| Compound | System | Method | Remark | Result |
|---|---|---|---|---|
| Ru(C₂H₅) on Ru(0001) | - | optB88-vdW//rev-vdW-DF2 | the same calculation in rev-vdW-DF2 missed its lab check | formation energy relative to Ru(s), CH₄(g) and H₂(g) 1.95 eV |
| BBB on Mo(321) | - | r2SCAN+rVV10//rev-vdW-DF2 | the same calculation in rev-vdW-DF2 missed its lab check | formation energy with BH₃(g) and H₂(g) as reference states -5.03 eV |
| atomic H on I-precovered Rh(111) (3.0 I/nm²) | in-plane cell area 1.01 nm² | rev-vdW-DF2 | this method missed its lab check on clean surfaces | H₂(g)-referenced formation energy -0.49 eV; weakening of adsorption relative to the clean surface (positive if weaker) 0.03 eV |